DFT results

1. LaZnSbO [P4/nmm], (101) facet, top layer Sb, then ZnO: r²SCAN surface formation energy 0.71 J m⁻²
2. NbP [P-6m2], (0001) facet, top layer a half layer of P, then Nb: r²SCAN surface formation energy 2.87 J m⁻²
3. La₃SbN₂ [Pmmn], (001) facet, top layer Sb, then 2 La: r²SCAN surface formation energy 0.73 J m⁻²
4. CoN [F-43m], (110) surface, ending in CoN over CoN: r²SCAN surface formation energy 1.50 J m⁻²
5. K8Na3Tl13 [R-3m], (10-11) surface, ending in half a plane of Na over 2 K: r²SCAN surface formation energy 0.29 J m⁻²
6. alpha-MnBi, (11-22) facet, top layer a half layer of Mn, then Bi: r²SCAN surface formation energy 0.60 J m⁻²
7. wurtzite GaN [P63mc], (11-20) surface, ending in GaN over GaN: r²SCAN surface formation energy 1.96 J m⁻²
8. Ba₃Mn₂PtO₉ [R-3m], (10-14) facet, top layer a half layer of Mn₂O₂, then 2 O: r²SCAN+U surface formation energy 1.08 J m⁻²
9. Pd₃Te₂ [Cmcm], (001) facet, top layer a half layer of PdTe, then Pd: r²SCAN surface formation energy 0.77 J m⁻²
10. Rb₂ZnI₄ [P2₁/m], (010) facet, top layer I, then Rb₂ZnI₂: r²SCAN+rVV10 surface formation energy 0.16 J m⁻²
11. Pt₃V₂S₈ [Pbam], (100) facet, top layer S, then Pt, S, S, V and S: r²SCAN surface formation energy 0.31 J m⁻²
12. delafossite SmCuO₂, (01-12) facet, top layer O, then SmCu: r²SCAN surface formation energy 0.75 J m⁻²
13. TmTaO4 [P2/c], (001) surface, ending in half a plane of O over O: r²SCAN surface formation energy 1.35 J m⁻²
14. MgIn3 [Pm-3m], (111) surface, ending in MgIn3 over MgIn3: r²SCAN surface formation energy 0.41 J m⁻²
15. hcp Cd [P6₃/mmc], (0001) facet, top layer Cd, then Cd: r²SCAN surface formation energy 0.30 J m⁻²; vs experiment: Cd (phase not stated): mean surface energy 0.675 J/m² (563 to 573 K)
16. CsCl-type LaCd, (110) facet, top layer LaCd, then LaCd: r²SCAN surface formation energy 0.80 J m⁻²
17. CrNb₂Se₄ [C2/m], (20-1) facet, top layer Se, then Se and Nb: r²SCAN surface formation energy 0.31 J m⁻²
18. HfSe₃ [P2₁/m], (100) facet, top layer Se, then Se and Hf: r²SCAN+rVV10 surface formation energy 0.37 J m⁻²
19. YAgTeS [R-3m], (0001) facet, top layer S, then Y: r²SCAN+rVV10 surface formation energy 0.58 J m⁻²
20. BaSi7N10 [Pc], (010) surface, ending in N over Ba, 2 Si and 2 N: r²SCAN surface formation energy 2.19 J m⁻²
21. C3H8Cl5N2NaO2Os [P-1], (100) surface, ending in H over H, C (out of CHN), N (out of HNClO), Cl, C, HClO (out of HNClO), H, HN (out of CHN), C, NaOs and H: r²SCAN+rVV10 surface formation energy 0.22 J m⁻²
22. BaPt4Ge12 [Im-3], (100) surface, ending in half a plane of Pt over 4 Ge: r²SCAN surface formation energy 0.93 J m⁻²
23. ErPdTl [P-62m], (10-10) facet, top layer a half layer of ErPdTl, then Tl: r²SCAN surface formation energy 1.16 J m⁻²
24. GdNi₃ [R-3m], (10-11) facet, top layer a half layer of Gd, then Ni: r²SCAN surface formation energy 1.78 J m⁻²
25. NdBO3 [Pnma], (100) surface, ending in BO3 over Nd: r²SCAN surface formation energy 1.15 J m⁻²
26. Co₃In₂O₈ [C2/m], (110) facet, top layer O, then O and In: r²SCAN surface formation energy 1.41 J m⁻²
27. ZrNiBi [F-43m], (100) facet, top layer a half layer of Ni, then ZrBi: r²SCAN surface formation energy 1.02 J m⁻²
28. MgTi₄N₅ [Immm], (010) facet, top layer MgTi₄N₅, then MgTi₄N₅: r²SCAN surface formation energy 1.43 J m⁻²
29. C15 NdPt₂, (331) facet, top layer a half layer of Pt, then Nd: r²SCAN surface formation energy 1.51 J m⁻²
30. La₃Ga₄Al₂ [C2/m], (100) facet, top layer a half layer of La, then Ga: r²SCAN surface formation energy 1.22 J m⁻²
31. HoBi2O4Cl [P4/mmm], (001) surface, ending in half a plane of Cl over Bi: r²SCAN surface formation energy 0.39 J m⁻²
32. Sr₃Ga₂P₄ [C2/c], (110) facet, top layer GaP, then Sr: r²SCAN surface formation energy 0.71 J m⁻²